Simulation summary

SiCH3 adsorbed on the TiSi2 (131) facet terminated by silicon and titanium (C54 structure, a axis shortest, c axis longest) by rev-vdW-DF2 => shortest Si-Si bond length at the adsorbate/surface interface 2.36 angstrom, d(Si_ads–Ti_surf), shortest 2.83 angstrom, C–H bond length in the adsorbate 1.10 angstrom, C–Si bond length in the adsorbate 1.90 angstrom
SiH3 adsorbed on Ni/Si-terminated NiSi(111) precovered with 2.6 PF3 per nm², 1.16 nm² cell by rev-vdW-DF2 => shortest Si-Si bond length at the adsorbate/surface interface 2.37 angstrom, max. Si-H bond length (adsorbate) 1.50 angstrom
atomic Si adsorbed on Co/Si-terminated CoSi2(110) by rev-vdW-DF2 => shortest Si-Si bond length at the adsorbate/surface interface 2.33 angstrom, d(Si_ads–Co_surf), shortest 2.51 angstrom